BiSc4Se3 (Pmmm, orthorhombic) by r²SCAN+rVV10 => elongation of the equilibrium shape 1.01, flatness of the equilibrium shape 1.02, share of the equilibrium shape on its main form of face 62 %, mean surface energy of the equilibrium shape 0.559 J/m², formation energy of a 5 nm particle -1.433 eV per atom, sphericity of the equilibrium shape 0.82
RbGaSe2 (C2/c, monoclinic) by r²SCAN+rVV10 => elongation of the equilibrium shape 2.61, flatness of the equilibrium shape 1, share of the equilibrium shape on its main form of face 44 %, mean surface energy of the equilibrium shape 0.25 J/m², formation energy of a 5 nm particle -1.035 eV per atom, sphericity of the equilibrium shape 0.829
Hf3TaRu4 (P4/mmm, tetragonal) by DFT (r2SCAN) => elongation of the equilibrium shape 1.01, flatness of the equilibrium shape 1, mean surface energy of the equilibrium shape 2.42 J/m², formation energy of a 5 nm particle -0.418 eV per atom, sphericity of the equilibrium shape 0.95
RuGe2 (C2/m, monoclinic) by DFT (r2SCAN) => elongation of the equilibrium shape 1.12, flatness of the equilibrium shape 1.18, share of the equilibrium shape on its main form of face 17 %, mean surface energy of the equilibrium shape 1.29 J/m², formation energy of a 5 nm particle -0.063 eV per atom, sphericity of the equilibrium shape 0.92
Sn2Sb2Te5 (P-3m1, trigonal) by r²SCAN+rVV10 => elongation of the equilibrium shape 1, flatness of the equilibrium shape 2.14, share of the equilibrium shape on its main form of face 51 %, mean surface energy of the equilibrium shape 0.27 J/m², formation energy of a 5 nm particle -0.120 eV per atom, sphericity of the equilibrium shape 0.82
CsCuS4 (P212121, orthorhombic) by r²SCAN+rVV10 => elongation of the equilibrium shape 1.53, flatness of the equilibrium shape 1.17, share of the equilibrium shape on its main form of face 41 %, mean surface energy of the equilibrium shape 0.31 J/m², formation energy of a 5 nm particle -0.486 eV per atom
Ba3Nb2S7 (I4/mmm) by DFT (r2SCAN) => elongation of the equilibrium shape 1, flatness of the equilibrium shape 1.232, share of the equilibrium shape on its main form of face 46 %, mean surface energy of the equilibrium shape 0.45 J/m², formation energy of a 5 nm particle -1.746 eV per atom, sphericity of the equilibrium shape 0.87
Ti3SnN2 (P63/mmc, hexagonal) by DFT (r2SCAN) => elongation of the equilibrium shape 1.21, flatness of the equilibrium shape 1, share of the equilibrium shape on its main form of face 59.7 %, mean surface energy of the equilibrium shape 1.36 J/m², formation energy of a 5 nm particle -1.264 eV per atom, sphericity of the equilibrium shape 0.93
ordered Mg0.5Zn1.5Ga (Immm, orthorhombic) by r²SCAN+rVV10 => elongation of the equilibrium shape 1.03, flatness of the equilibrium shape 1.004, share of the equilibrium shape on its main form of face 48 %, mean surface energy of the equilibrium shape 0.89 J/m², formation energy of a 5 nm particle 0.074 eV per atom, sphericity of the equilibrium shape 0.94
Bi4Ta2O11 (P-1, triclinic) by DFT (r2SCAN) => elongation of the equilibrium shape 1.04, flatness of the equilibrium shape 1.2, share of the equilibrium shape on its main form of face 26 %, mean surface energy of the equilibrium shape 0.574 J/m², formation energy of a 5 nm particle -2.029 eV per atom, sphericity of the equilibrium shape 0.90
YTh4 (Immm) by DFT (r2SCAN) => elongation of the equilibrium shape 1.01, flatness of the equilibrium shape 1.014, mean surface energy of the equilibrium shape 1.09 J/m², formation energy of a 5 nm particle 0.321 eV per atom, sphericity of the equilibrium shape 0.93
Ni2VTe3 (P21/m, monoclinic) by r²SCAN+rVV10 => elongation of the equilibrium shape 1.15, flatness of the equilibrium shape 3.52, share of the equilibrium shape on its main form of face 61 %, mean surface energy of the equilibrium shape 0.42 J/m², formation energy of a 5 nm particle -0.250 eV per atom, sphericity of the equilibrium shape 0.69
PbY2O2 (I4/mmm, tetragonal) by r²SCAN+rVV10 => elongation of the equilibrium shape 1, flatness of the equilibrium shape 1.05, mean surface energy of the equilibrium shape 0.985 J/m², formation energy of a 5 nm particle -2.671 eV per atom, sphericity of the equilibrium shape 0.89
Sc2TiRh5B2 (P4/mbm, tetragonal) by DFT (r2SCAN) => elongation of the equilibrium shape 1, flatness of the equilibrium shape 1.11, share of the equilibrium shape on its main form of face 38 %, mean surface energy of the equilibrium shape 2.28 J/m², formation energy of a 5 nm particle -0.701 eV per atom, sphericity of the equilibrium shape 0.96
La5Bi3 (P63/mcm, hexagonal) by r²SCAN+rVV10 => elongation of the equilibrium shape 1, flatness of the equilibrium shape 1.08, share of the equilibrium shape on its main form of face 33 %, mean surface energy of the equilibrium shape 0.916 J/m², formation energy of a 5 nm particle -0.769 eV per atom, sphericity of the equilibrium shape 0.96
Ag3SbO4 (P4122, tetragonal) by DFT (r2SCAN) => elongation of the equilibrium shape 1.04, flatness of the equilibrium shape 1, share of the equilibrium shape on its main form of face 47 %, mean surface energy of the equilibrium shape 0.735 J/m², formation energy of a 5 nm particle -0.688 eV per atom, sphericity of the equilibrium shape 0.93
HfZrCN (R3m, rhombohedral) by r²SCAN+rVV10 => elongation of the equilibrium shape 1, flatness of the equilibrium shape 1.002, share of the equilibrium shape on its main form of face 99 %, mean surface energy of the equilibrium shape 1.97 J/m², formation energy of a 5 nm particle -1.380 eV per atom, sphericity of the equilibrium shape 0.81
Eu3(BO3)2 (C2/c, monoclinic) by DFT (r2SCAN) => elongation of the equilibrium shape 1.03, flatness of the equilibrium shape 1.52, share of the equilibrium shape on its main form of face 21 %, mean surface energy of the equilibrium shape 0.76 J/m², formation energy of a 5 nm particle -2.963 eV per atom, sphericity of the equilibrium shape 0.923
ScVO3 (Pnma) by DFT (r2SCAN) => elongation of the equilibrium shape 1.004, flatness of the equilibrium shape 1.14, mean surface energy of the equilibrium shape 1.45 J/m², formation energy of a 5 nm particle -3.095 eV per atom, sphericity of the equilibrium shape 0.92
CsTi2OTe2 (P4/mmm) by r²SCAN+rVV10 => elongation of the equilibrium shape 1, flatness of the equilibrium shape 1.73, share of the equilibrium shape on its main form of face 38 %, mean surface energy of the equilibrium shape 0.59 J/m², formation energy of a 5 nm particle -1.595 eV per atom, sphericity of the equilibrium shape 0.88
Mg2ZnAs2 (P3m1, trigonal) by r²SCAN+rVV10 => elongation of the equilibrium shape 1.07
Lu2GeO5 (C2/c, monoclinic) by DFT (r2SCAN) => elongation of the equilibrium shape 1.096, flatness of the equilibrium shape 1.02, share of the equilibrium shape on its main form of face 29 %, mean surface energy of the equilibrium shape 1.15 J/m², formation energy of a 5 nm particle -3.011 eV per atom, sphericity of the equilibrium shape 0.92
ScPtAl (Pnma, orthorhombic) by DFT (r2SCAN) => elongation of the equilibrium shape 1.02, flatness of the equilibrium shape 1.132, share of the equilibrium shape on its main form of face 23 %, mean surface energy of the equilibrium shape 1.63 J/m², formation energy of a 5 nm particle -1.011 eV per atom, sphericity of the equilibrium shape 0.96
Ti5MoN6 (C2/m) by DFT (r2SCAN) => elongation of the equilibrium shape 1, flatness of the equilibrium shape 1.011, mean surface energy of the equilibrium shape 1.39 J/m², formation energy of a 5 nm particle -1.553 eV per atom, sphericity of the equilibrium shape 0.81
InAs by r²SCAN+rVV10 => elongation of the equilibrium shape 1, flatness of the equilibrium shape 1, share of the equilibrium shape on its main form of face 96 %, mean surface energy of the equilibrium shape 0.70 J/m², formation energy of a 5 nm particle -0.199 eV per atom, sphericity of the equilibrium shape 0.916; vs measured: surface energy = 0.43 J/m² (single crystal, (110) face, indentation)
cubic perovskite SrVO3 by DFT (r2SCAN) => elongation of the equilibrium shape 1, flatness of the equilibrium shape 1, share of the equilibrium shape on its main form of face 100 %, mean surface energy of the equilibrium shape 1.02 J/m², formation energy of a 5 nm particle -2.946 eV per atom, sphericity of the equilibrium shape 0.95
Ca2Ag2Hg (C2/m, monoclinic) by r²SCAN+rVV10 => elongation of the equilibrium shape 1.02, flatness of the equilibrium shape 1.05, share of the equilibrium shape on its main form of face 22 %, mean surface energy of the equilibrium shape 0.884 J/m², formation energy of a 5 nm particle -0.212 eV per atom, sphericity of the equilibrium shape 0.96
NbCuGa2 (P4/mmm) by r²SCAN+rVV10 => elongation of the equilibrium shape 1.12, flatness of the equilibrium shape 1, share of the equilibrium shape on its main form of face 41 %, mean surface energy of the equilibrium shape 2.018 J/m², formation energy of a 5 nm particle -0.103 eV per atom, sphericity of the equilibrium shape 0.96
Ni6Sn2B (Fm-3m, cubic) by r²SCAN+rVV10 => elongation of the equilibrium shape 1, flatness of the equilibrium shape 1, share of the equilibrium shape on its main form of face 67 %, mean surface energy of the equilibrium shape 1.763 J/m², formation energy of a 5 nm particle -0.046 eV per atom, sphericity of the equilibrium shape 0.93
Fe5Ni (Cmmm) by DFT (r2SCAN) => elongation of the equilibrium shape 1, flatness of the equilibrium shape 1.017, mean surface energy of the equilibrium shape 2.50 J/m², formation energy of a 5 nm particle 0.181 eV per atom, sphericity of the equilibrium shape 0.96
KInTe2 (I4/mcm) by r²SCAN+rVV10 => elongation of the equilibrium shape 1.74, flatness of the equilibrium shape 1, share of the equilibrium shape on its main form of face 40 %, mean surface energy of the equilibrium shape 0.357 J/m², formation energy of a 5 nm particle -0.784 eV per atom, sphericity of the equilibrium shape 0.92
Nb4AlC3 MAX phase by r²SCAN+rVV10 => elongation of the equilibrium shape 1.11, flatness of the equilibrium shape 1, share of the equilibrium shape on its main form of face 42 %, mean surface energy of the equilibrium shape 2.62 J/m², formation energy of a 5 nm particle -0.398 eV per atom, sphericity of the equilibrium shape 0.93